Simulation summary

OH-terminated amorphous HfO2 (6.7 OH nm⁻²), reaction O-H* + HfCp2Me2 → O-Hf(C5H5)2Me* + CH4 (HfCp2Me2 = bis(cyclopentadienyl)dimethylhafnium), surface cell area 1.19 nm², p = 10 Pa by transition-state theory on HSE06-D3(BJ)//r2SCAN+rVV10 (remark: r2SCAN+rVV10 missed its lab check on sticking probabilities; one patch of a glass that a learned potential made) -> common logarithm of the net per-site reaction rate in s⁻¹ at 150 °C, competition from other reactions ignored -0.2, common logarithm of the net per-site reaction rate in s⁻¹ at 250 °C, competition from other reactions ignored 1.6, common logarithm of the net per-site reaction rate in s⁻¹ at 350 °C, competition from other reactions ignored 1.1, common logarithm of the net per-site reaction rate in s⁻¹ at 450 °C, competition from other reactions ignored 0.6
amorphous Si3N4 with 4.3 NH2 and 4.3 NH per nm², reaction Ru(dmbd)(CO)3 → RuC9H10O3(NH2)* (in which the surface's Si-N bond parts, with what it took from the surface in brackets; Ru(dmbd)(CO)3 = tricarbonyl(2,3-dimethylbutadiene)ruthenium) at a full inhibitor layer of acetic acid (bound by AcOH + NH2* → C2H3O2* + NH3; 4.3 per nm²), 1.16 nm² cell, gas at 10 Pa by transition-state theory on HSE06-D3(BJ)//r2SCAN+rVV10 (remark: not checked against measurements; its edge-sharing tetrahedra may be unusually reactive; one patch of a glass that a learned potential made; the slab has a lower form; with estimated vibrations) -> common logarithm of the net per-site reaction rate in s⁻¹ at 150 °C, competition from other reactions ignored -15.8, common logarithm of the net per-site reaction rate in s⁻¹ at 250 °C, competition from other reactions ignored -13.4, common logarithm of the net per-site reaction rate in s⁻¹ at 350 °C, competition from other reactions ignored -12.1
OH-terminated amorphous SiO2 (4.1 OH nm⁻²), reaction O-H* + Hf(NMe2)4 → O-Hf(NMe2)3* + HNMe2 (Hf(NMe2)4 = tetrakis(dimethylamido)hafnium) at a full inhibitor layer of pivalic acid (bound by tBuCOOH + OH* → C5H9O2* + H2O; 2.8 per nm²), less one molecule per cell,, surface cell area 1.45 nm², p = 10 Pa by transition-state theory on optB88-vdW//r2SCAN+rVV10 (remark: not checked against measurements; from a constrained structure, not a true saddle; one patch of a glass that a learned potential made; the slab has a lower form; the true top may be higher; with estimated vibrations) -> common logarithm of the net per-site reaction rate in s⁻¹ at 150 °C, competition from other reactions ignored 3.8, common logarithm of the net per-site reaction rate in s⁻¹ at 250 °C, competition from other reactions ignored 2.4, common logarithm of the net per-site reaction rate in s⁻¹ at 350 °C, competition from other reactions ignored 1.2
OH-terminated amorphous Al2O3 (7.2 OH nm⁻²), reaction O-H* + Hf(NMe2)4 → O-Hf(NMe2)3* + HNMe2 (Hf(NMe2)4 = tetrakis(dimethylamido)hafnium) at a full inhibitor layer of acetylacetone (enol) (bound by Hacac + OH* → C5H7O2* + H2O; 3.6 per nm²), less one molecule per cell,, surface cell area 1.11 nm², p = 10 Pa by transition-state theory on optB88-vdW//r2SCAN+rVV10 (remark: not checked against measurements; an unconfirmed saddle; one patch of a glass that a learned potential made; the separated products may be too high; the slab has a lower form; with estimated vibrations) -> common logarithm of the net per-site reaction rate in s⁻¹ at 150 °C, competition from other reactions ignored -12.7, common logarithm of the net per-site reaction rate in s⁻¹ at 250 °C, competition from other reactions ignored -11.7, common logarithm of the net per-site reaction rate in s⁻¹ at 350 °C, competition from other reactions ignored -11.1